Calculated properties

formula; method; remark; result
chlorine incorporated in place of oxygen in an amorphous In-Ga-O network (In-to-Ga ratio of 1 to 5); r²SCAN; "a learned potential made the glass; not checked against measurements; the sites that gave a value needn't be typical"; σ(ΔE_rxn) over sites for filling V_O from ½Cl2 (q = +2 → +1, EF = EC) 0.71 eV
nitrogen incorporated in place of oxygen in an amorphous Ga-Zn-O network (Ga-to-Zn ratio of 5 to 1); HSE06; "a learned potential made the glass; not checked against measurements, and a related check on crystals missed"; σ(ΔE_rxn) over sites for filling V_O from ½N2 (q = 0 → -1, EF = EC) 0.42 eV
F_O in amorphous In-Ga-Zn-O (In:Ga:Zn = 2:3:1); HSE06; "a learned potential made the glass; not checked against measurements"; σ(ΔE_rxn) over sites for filling V_O from ½F2 (q = +2 → +1, EF = EC) 0.44 eV